Calculated properties

PBEsol gives ordered In₁.₅Al₀.₅O₃ in R3 (remark: doubtful) a hole effective mass (harmonic mean over directions) of 2.478 m0.